Computed values

## ZnO (P63mc) with Ge on 2.08% of the Zn sites (8.8×10²⁰ cm⁻³), periodic array of neutral dopants, at the undoped r2SCAN lattice, site symmetry 3m, no spin-orbit coupling
TASK on r2SCAN geometries results
remark: not checked against measurements; the Fermi level is uncertain
penetration of the Fermi level into the conduction band: 1.412 eV

## BN (F-43m), Mg migration by the vacancy mechanism, path: the lowest for long-range travel, on B's site, paired with a vacancy of B, charge -4
HSE results
remark: the pair may not be bound; not checked against measurements
migration barrier E_m: 3.21 eV
activation volume for migration (positive when the barrier increases with pressure): 0.5 Å^3
dE_m/dε for in-plane biaxial strain, (001) plane (ε > 0 in tension, min. over orientations): -141 meV/%
maximum ∂E_m/∂ε_biax over orientations, (001) plane, tensile strain positive: 171 meV/%
minimum strain derivative of the migration barrier over orientations, uniaxial stress along [110] (tensile strain positive): -130 meV/%
(∂E_m/∂ε)_max over orientations, uniaxial stress along [110], tension positive: 99 meV/%

## dititanium nitride (P4₂/mnm, tetragonal), point defect Pᵢ, P_N plus the kicked-out N atom, p_PH₃ = p_H₂ = 1 bar, competing compounds not considered
r²SCAN results
remark: not checked against measurements; the lowest interstitial has a host atom off its site, which may take a high barrier to reach; in the undisturbed crystal it would dissolve less, bind to vacancies more strongly and perhaps move faster
log10 of the phosphorus solubility (atoms per host atom) at 100 °C: -6.6
log10 of the phosphorus solubility (atoms per host atom) at 400 °C: -3.3

## adsorbate-free AlN(112̄0), neutral Sb atom on N's site, in-plane supercell area of 1.07 nm²
r2SCAN+rVV10 results
remark: includes a rearrangement of the surface
change in the cell's outward dipole (with Sb in the top atomic layer, from the slab with Sb in the fifth atomic layer): -0.16 e Å
change in the cell's outward dipole (with Sb in the second atomic layer, from the slab with Sb in the fifth atomic layer): 0.03 e Å
change in the cell's outward dipole (with Sb in the third atomic layer, from the slab with Sb in the fifth atomic layer): -0.09 e Å
change in the cell's outward dipole (with Sb in the fourth atomic layer, from the slab with Sb in the fifth atomic layer): 0.02 e Å

## *CH₃CH(CH₃)NH₂ → *CH₃CH(CH₃)NH + *H on Ni₂Al₃(101̄1) (Al-terminated)
rev-vdW-DF2 results
remark: this method missed its lab check
activation barrier relative to the adsorbed reactant: 0.81 eV
apparent activation energy relative to the gas-phase reactant: -0.55 eV

## Ti substituting for Si at the symmetric Σ3 [11̄0] tilt grain boundary with (112) boundary plane in fluorite CoSi₂, solute swapped for a Si atom 2.4 Å from the plane of the boundary, one per 1.04 nm² of boundary area
r²SCAN results
remark: not checked against measurements
energy change on moving the solute from a substitutional site in bulk CoSi₂ to the segregation site: -0.33 eV

## bare Mo(110), band of the skeletal bend at CH bonded to two C and two Mo (one mode per cell) at the reacting site after the step Pt(MeCp)Me3 → Pt(MeCp)Me2* + Me*, 1.1 nm² cell
r2SCAN+rVV10 results
remark: not checked against measurements; other bonds also changed, which the equation doesn't show; the product may have lower forms
IR intensity per cell with the field normal to the surface: 0.0 km/mol

## the aqueous oxidation of the Cd-Te bond of Cd(OH)(H2O)2-TeH (a cluster model of CdTe) by H2O2, 3 further explicit waters, etchant at 1 mol/L, a second alternative to the lowest path found, multistep oxidation
ωB97M-V/SMD//B3LYP-D4 results
remark: this method missed its lab check; rough, as a constrained structure stands in for a saddle; probably too high, as this functional overestimates saddles with a long O-O bond; the metal has fewer neighbors than in many solids, so may react far more easily than its film; the metal may hold too few waters; ωB97M-V's barriers on metals are below measured ones
ΔG‡ at 25 °C (maximum rise in G from the reactants or any prior minimum): 108.3 kJ/mol

## 3C-silicon carbide (F4̄3m, cubic), N_C–B_C complex, 3C polytype, charge +1, spin 1/2, about Cs symmetry, nucleus: Si with 2 C at 1.87 Å, 1 B at 1.91 Å and 1 N at 1.92 Å, 1.91 Å from the atom with the most spin
HSE results
remark: the isotropic part lacks core polarization
isotropic hyperfine interaction with the ²⁹Si nucleus: 24.7 MHz
anisotropic HF interaction constant b for ²⁹Si (defined by A∥ = a + 2b): 0.41 MHz

## a 5-atom Rh cluster on bare α-MoO3(010), lowest form found, unreacted with the surface
rev-vdW-DF2 results
remark: the same calculation in r2SCAN+rVV10 missed its lab check; an atom lies within the surface; includes a change of depth between the clusters
E_3 + E_2 − E_N (adsorbed clusters, N the total number of atoms): 0.76 eV

## reaction HCl* + O* → OH* + Cl* on Si-terminated ZrSi2(021) (axes c < a < b)
RPBE//rev-vdW-DF2 results
remark: not checked against measurements
ΔE_rxn (species adsorbed separately): -1.38 eV

## cubic aluminum arsenide, Ga interstitial migration, path: the lowest for long-range travel, charge +1
r²SCAN results
remark: not checked against measurements
diffusion barrier at -1.5% volume change under isotropic (hydrostatic) strain: 1.424 eV
diffusion barrier at +1.5% volume change under isotropic (hydrostatic) strain: 1.304 eV
diffusion barrier with -2% equibiaxial strain applied in the (001) plane (most favourable orientation): 1.399 eV
activation energy for migration in the most favorable orientation, uniaxially stressed along [110] to -1% strain: 1.319 eV
activation energy for migration in the most favorable orientation, uniaxially stressed along [110] to +1% strain: 1.268 eV

## bare Cu(111), O atom (bonded to C; O-C 1.16 Å; one of 3 alike) of intact adsorbed Ni(CO)4, coverage 1.14 per nm²
RPBE ΔSCF on r2SCAN+rVV10 geometries results
remark: not checked against measurements
O 1s binding energy shift relative to O bonded to C in gas-phase Ni(CO)₄ (work function of the adsorbate-free surface added): -3.66 eV

## polar orthorhombic (Pca21) HfO2 with Se on 6.25% of the anion sites, stress-free, Hf32O60Se4 cell, single domain, axis 1 the long one and 3 along the polarization as counted from fluorite
HSE results
remark: not checked against measurements
stiffness matrix element C44: 73 GPa
stiffness matrix element C55: 82 GPa
stiffness matrix element C66: 103 GPa

## silicon (Fd3̄m, cubic), Ca_i at the interstitial-type Frank partial, Burgers vector 1/3⟨111⟩, line along ⟨110⟩, fault plane (111), core structure: 5/7 ring, with every atom fourfold, one defect per 15.4 Å of line
r²SCAN results
remark: this method missed its lab check
defect–dislocation binding energy for q = +2, positive for attraction: 1.95 eV
defect–dislocation binding energy for q = +1, positive for attraction: 2.23 eV

## gaseous Mg(OH)(dmap)⁺, doublet, rearranged, cation of: (1-dimethylamino-2-propoxo)(hydroxo)magnesium
ωB97X-D3(BJ) results
zero point energy (ZPE): 5.011 eV

## aqueous reaction [Mo(H₂O)₆]3+ + C₆H₅O₇3- ⇄ [Mo(C₆H₅O₇)(H₂O)₃] + 3 H₂O, ligand, in any protonation state: citrate
r2SCAN-D4/SMD//B3LYP-D4 with 12 explicit outer waters results
remark: the same calculation in ωB97M-V/SMD missed its lab check; the method's mean absolute error on like measurements is 2.9 log units
common logarithm of the equilibrium binding constant at 25 °C: 20.5

## cubic scandium(III) oxide (Ia3̄, cubic), Hᵢ–Zr_Sc complex, charge 0, C1 symmetry, local vibrational mode: the highest of 3
r²SCAN results
harmonic frequency ω: 1410 cm^-1
harmonic frequency calculated in the 80-atom host supercell with one k-point: 1447 cm^-1
harmonic vibrational frequency of the deuterated defect (H → D): 1011 cm^-1

## gaseous Ti(SiMe3)(OMe)3⁻, doublet, anion of: trimethoxo(trimethylsilyl)titanium
ωB97X-D3(BJ) results
maximum bond angle θ(O-Ti-Si): 106 °

## amorphous In-Zn oxide (In:Zn = 2:1), O atom (bonded to 1 In and 3 Zn; 3.43 Å from the defect) at interstitial H (charge -1; as H on metal; nearest metals In at 2.0 Å, In at 2.1 Å, In at 2.8 Å, In at 3.0 Å and Zn at 3.0 Å)
LAK on r2SCAN geometries results
remark: such values missed their lab check; a learned potential made the glass; usually not the lowest form at this charge; includes a lasting rearrangement of the glass
¹⁷O quadrupolar coupling constant C_Q: 2.26 MHz

## amorphous In-Ga-Zn oxide (In:Ga:Zn = 1:3:2), O atom (neighbours Ga at 1.93 Å (which has 4 O), Zn at 2.02 Å (4 O), Zn at 2.02 Å (4 O), In at 2.11 Å (4 O); 3.98 Å from the defect) at an O vacancy (charge 0; the missing O was bonded to 1 In, 2 Ga and 1 Zn; nearest metals In at 1.6 Å, Ga at 2.0 Å, Zn at 2.1 Å, Ga at 2.2 Å and Zn at 3.6 Å)
r²SCAN results
remark: such values missed their lab check; a learned potential made the glass
¹⁷O quadrupolar coupling constant C_Q: -1.75 MHz
EFG asymmetry parameter η: 0.56

## amorphous TiO2, reaction Ti-O + H2S → Ti-SH + H-O of one molecule with one Ti-O bond, at one 2.17 Å bond picked as typical, with the attacked Ti bonded to 6 O, and the leaving O to 3 Ti at angles of 102° and 112° to the bond
rev-vdW-DF2 on r2SCAN+rVV10 geometries results
remark: not checked against measurements; a learned potential made the glass; other bonds change too; the search is unsure in glasses with a metal; includes a lasting rearrangement of the glass
initial-state energy (molecule next to the bond) referenced to the free gas and the bare glass: 3.73 eV

## Ga2O3 (R-3c), corundum-type structure, in tension along [0001], other stresses relaxed
GGA-PBEsol results
remark: not checked against measurements; in r2SCAN an instability sets in before the peak
engineering tensile strain at peak stress: 20 %

## gas-phase protolysis Ru(Me-amd)2(CO)2 + (CH3)3CNH2 → Ru((CH3)3CNH)(Me-amd)(CO)2 + HMe-amd, HMe-amd: N,N'-dimethylacetamidine, Me-amd: N,N'-dimethylacetamidinate
transition-state theory with Eckart tunneling on ωB97M-V//ωB97X-D3(BJ) (ωB97X-V for some structures) results
remark: this method missed its lab check on rates; in ωB97M-V at 300 °C it's limited by the products' separation, so only an upper bound; overstated, as the saddle lies below the reactants; a second search found a slower path, over a saddle
log10(k_∞/cm³ molecule⁻¹ s⁻¹) at 100 °C: -24.4
log10(k_∞/cm³ molecule⁻¹ s⁻¹) at 200 °C: -21.0
log10(k_∞/cm³ molecule⁻¹ s⁻¹) at 300 °C: -18.7
log10(k_∞/cm³ molecule⁻¹ s⁻¹) at 400 °C: -17.1

## Ta self-diffusion along the Σ7 (321)[-111] symmetric tilt grain boundary in bcc Ta
RPBE results
remark: the same calculation in r2SCAN missed its lab check; metastable, as the host can rebuild around the defect
Ta self-interstitial migration energy along [1̄11]: 0.50 eV

## monoclinic HfO2 (P21/c), Ti on Hf's site next to interstitial Li, net spin 0 μB at charge +1 and 1 μB at charge 0
HISS results
remark: such values missed their lab check
relaxation energy in charge state +1, from the equilibrium geometry of charge state 0: 1.12 eV
Huang–Rhys factor for lattice relaxation after the charge-state change 0 → +1, evaluated in charge state +1: 26
effective phonon frequency ħΩ for charge state +1 in the +1/0 configuration coordinate diagram: 37 meV
relaxation energy in charge state 0, from the equilibrium geometry of charge state +1: 1.25 eV
Huang–Rhys factor for lattice relaxation after the charge-state change +1 → 0, evaluated in charge state 0: 31
effective phonon frequency ħΩ for charge state 0 in the +1/0 configuration coordinate diagram: 36 meV

## V_O complex with 2 N replacing 2 neighboring O, near the a-SiO₂/a-InGaZnO₄ interface, 3.3 Å into the a-InGaZnO₄ from interface 1
TASK results
remark: one site in one model; a metastable level in HSE06; the glass itself may hold the carrier; the same calculation in HSE06 missed its lab check
(+1/0) charge transition level above the a-InGaZnO₄ VBM: 0.33 eV

## one more CO adsorbate on an Ir(211) slab preloaded with 7.3 CO per nm², in-plane cell area 1.09 nm²
RPBE//rev-vdW-DF2 results
remark: the same calculation in rev-vdW-DF2 missed its lab check on clean surfaces; the layer rearranges into a higher form than its reference, and a lower one may exist; the layer has a lower arrangement that the search missed
adsorption energy ΔE_ads (exothermic negative): -1.39 eV
coverage-induced change in adsorption energy from the clean surface (positive if weaker): 0.75 eV

## a-InGaZnO (In:Ga:Zn = 5:1:6), O atom (bonded to 3 In and 1 Zn at 2.00 to 2.23 Å), quenched sample no. 7, free of defects
HSE06 on r2SCAN geometries results
remark: such values missed their lab check; a learned potential made the glass
¹⁷O quadrupolar coupling constant C_Q: 2.29 MHz

## extra Cd atom in porous organosilicate dielectric (SiCOH) with 2 CH3 : 3 Si, E_F at midgap
HSE06 on r2SCAN geometries results
remark: not checked against measurements; the glass is a bond-switching model; no lower charge was tried
equilibrium charge state: 0.00 e

## amorphous Ru₅₀Ti₅₀ with one Ru atom replaced by Be, averaged over the different sites
r²SCAN results
remark: not checked against measurements; a learned potential made the glass
ΔE_sub, reference: bulk Be, bulk Ru: 0.23 eV

## low-cristobalite SiO₂(101) (single-silanol coverage: 4.9 nm⁻²), gain peak (mostly the O-H stretch of weakly hydrogen-bonded OH bonded to Si; the lower in wavenumber of 2 such) in the infrared difference spectrum (after less before, reacting groups only, field normal to the surface, 20 cm-1 line width) of the step In-O-H* + HfCl4 → In-O-HfCl3* + HCl (earlier: InMe3 binds at O-H and loses Me as CH4, then H2O replaces the grafted group's Me with OH, releasing CH4 (twice)), in-plane cell area of 1.6 nm²
r2SCAN+rVV10 results
remark: not checked against measurements; the product may have lower forms
increase in infrared intensity per cell (equivalent single line of the same height): 84 km/mol